DFT results

LDA run on ZB Al0.75Sc0.25N containing 12.5% lutetium (cation basis), relaxed lattice parameters and positions (zero stress), one Al30Sc12Lu6N48 SQS, no configurational averaging (remark: not checked against measurements) finished: cell parameter a = 4.541 angstrom
HSE06 run on polar Pca2₁ phase of ZrO2 with 12.5 cat.% Al and compensating vacancies on 3.12% of O sites, the Al filling adjacent cation planes perpendicular to b in turn, no external stress, supercell composition Zr28Al4O62 (remark: not checked against measurements; the polar phase is strongly distorted) finished: cell parameter a = 5.228 angstrom, b-axis lattice parameter = 5.014 angstrom, lattice parameter c = 5.062 angstrom